Sn4GeTe4Se (10-14) surface (#160) by r2SCAN+rVV10 (remark: a learned potential puts a cut that couldn't be used 0.05 J/m² lower) => semilocal electron affinity 3.93 eV, semilocal ionisation energy 4.12 eV
V10Ge3Si3 (Fmm2), (001) surface by DFT-r2SCAN => surface energy 2.09 J/m2
B1 magnesium selenide (100) surface by DFT-r2SCAN => surface energy 0.40 J/m2
La4RhSi5O18 (#1) by DFT-r2SCAN (remark: the magnetic order is undecided) => net moment 0.04 μB/atom